Computed values

r2SCAN+rVV10 predicts that wurtzite Al0.67Sc0.33N:Hf with 12.5% cation-site substitution and 4.17% of cation sites vacant for charge compensation (unstressed, disorder represented by a single Al24Sc16Hf6N48 quasirandom cell) has a volume per cation site of 23.76 Å³, a c/a ratio of 1.413 and a mean internal parameter u of 0.4281.
r2SCAN+rVV10 predicts that a surface O atom (bonded to Al, and to Si of the adsorbate; accepting an H bond from O; 0.3 Å above the adsorbate-free surface's top heavy atom) beside the adsorbed product of the step O-H* + SiCl4 → O-SiCl3* + HCl on hydroxylated α-Al2O3(0001), with 15.3 bridging OH per nm² (coverage 0.73 per nm²) (remark: the product may have lower forms) has a bond length O-Al of 1.89 Å, a bond length O-Si (to the adsorbate) of 1.58 Å and a hydrogen-bond length from H to its acceptor (accepted from O) of 2.30 Å.
transition-state theory on optB88-vdW//r2SCAN+rVV10 gives the reaction [CHO2]* + Hf(NMe2)4 → NMe2* + [CHO2]Hf(NMe2)3* (Hf(NMe2)4 = tetrakis(dimethylamido)hafnium) at a full inhibitor layer of HCOOH (bound by HCOOH → CHO2* + ½ H2; 7.6 per nm²), less one molecule per cell, on bare Ru(0001) surface (at a gas pressure of 10 Pa, in a 1.57 nm² simulation cell) (remark: not checked against measurements; from a constrained structure, not a true saddle; with estimated vibrations) a log10 of the rate constant of the reaction from the adsorbed state in s⁻¹ (250 °C) of -5.5.
r2SCAN+rVV10 predicts that fluorinated m-HfO2 (001) surface, bridging F density 7.6 nm⁻², following replacement of 5.7 O nm⁻² at 2 F per O (1.05 nm² supercell) (remark: the starting surface has a lower form) has a mean Bader charge before the modification (surface Hf bonded to 2 F of the added atoms) of 2.75 e, a mean Bader charge after the modification (surface Hf bonded to 2 F of the added atoms) of 2.82 e, a mean length of the intact back bonds to F, O before the modification (surface Hf bonded to 2 F of the added atoms) of 2.153 Å and a mean length of the intact back bonds to F, O after the modification (surface Hf bonded to 2 F of the added atoms) of 2.135 Å.
optB88-vdW on rev-vdW-DF2 geometries gives an ordered monolayer of the phosphonic acid C8H19O3P (R-PO(OH)2 → RPO3H* + ½ H2, R = octyl) on pristine Ta(110) (5.21 × 10¹⁴ molecules/cm², 2 per cell) (remark: not checked against measurements) a reaction energy per molecule (from the uncoated surface and the gas, negative if favourable) of -3.86 eV.
ωB97M-V/SMD//B3LYP-D4 predicts that the aqueous cleavage of the Si-O bond of Si(OPO(OH)2)(OSiH3)2-OSiH3 (a cluster model of SiO2) by H3PO4 (3 further explicit waters, etchant at 1 mol/L, associative path) (remark: this method missed its lab check) has an electronic energy of the third transition state relative to the separated reactants (Si-O breaks) of -41.1 kJ/mol and an electronic energy of the product complex relative to the separated reactants of -64.2 kJ/mol.
transition-state theory on HSE06-D3(BJ)//r2SCAN+rVV10 predicts that the reaction [C5H7O2]* + Mo(CO)6 → [C5H7O2]Mo(CO)5* + CO at a full inhibitor layer of acetylacetone (enol) (bound by Hacac + NH2* → C5H7O2* + NH3; 3.4 per nm²), less one molecule per cell, on a-Si3N4 with an areal density of 4.3 per nm² for NH2 and 4.3 per nm² for NH (at a gas pressure of 10 Pa, in a 1.16 nm² simulation cell) (remark: not checked against measurements; an unconfirmed saddle; its edge-sharing tetrahedra may be unusually reactive; one patch of a glass that a learned potential made; the slab has a lower form; with estimated vibrations) has a log10 of the net rate per site in s⁻¹, ignoring competing reactions (150 °C) of -9.6, a log10 of the net rate per site in s⁻¹, ignoring competing reactions (250 °C) of -7.8 and a log10 of the net rate per site in s⁻¹, ignoring competing reactions (350 °C) of -6.5.
DFT (r2SCAN) predicts that interstitial hydrogen near the SiO2-on-Si0.5Ge0.5(001) interface, Si0.5Ge0.5 strained to Si (depth 8.4 Å in Si0.5Ge0.5 from interface 1, 1 Ge + 1 Si neighbours for q = +1, 1 Si for q = -1) (remark: one site in one model; the same calculation in HSE06 missed its lab check) has an effective correlation energy U (charge 0) of -0.42 eV.